1. the reaction MoO2F* → MoO2* + F* on Mo(110) precovered with 10.7 O per nm², 1.12 nm² cell: rev-vdW-DF2 (remark: this method missed its lab check on clean surfaces' barriers; the layer rearranges into a higher form than its reference, and a lower one may exist; the layer has a lower arrangement that the search missed; the barrier may be too high, as the path starts above the reactants' lowest state; the surface itself rearranges) E<sub>TS</sub> − E<sub>IS</sub>, with the adsorbed reactant as initial state 2.20 eV, E<sub>a</sub> of the reverse step, with the products adsorbed apart as the reference 1.10 eV
2. Cu_3 cluster adsorbed on Cu(100), lowest-energy structure found, unreacted with the surface: DFT-PBEsol (remark: the same calculation in r2SCAN+rVV10 missed its lab check) cluster binding energy per atom vs. separated adatoms on the surface (positive = bound) 0.27 eV, energy to remove one atom from the cluster as an isolated adatom 0.44 eV, energy per metal atom referenced to the bulk phase of the metal 0.44 eV, energy released per atom on forming the adsorbed cluster from free gas-phase atoms (positive if exothermic) 3.63 eV